First-principles data

Crystal	Space group	Functional	Remark	Relative energy vs. the I4/mmm polymorph [meV atom⁻¹]
barium disulfide (BaS2)	#64	PBE+D3	doubtful: it includes the strain energy of another functional's geometry	-33.29
cobalt (Co)	#63	EAM (force field)	-	124.2
monoclinic calcium carbide-III	-	PET-OMat-S (machine-learned potential)	-	1.01
tetragonal rutile vanadium dioxide	-	revPBE	doubtful: it includes the strain energy of another functional's geometry	101.0
alpha-quartz silica	-	MACE-MPA-0 (machine-learned potential)	-	-0.31
Nb2O5	Pmmn	PBEsol	-	-134.2
barium peroxide (BaO2)	#62	LDA	doubtful: it includes the strain energy of another functional's geometry	18.54
Ta2O5	Pmmn	r²SCAN	doubtful: it includes the strain energy of another functional's geometry	-162.8
V2Se5	#55	LAK	doubtful: it includes the strain energy of another functional's geometry	-97.48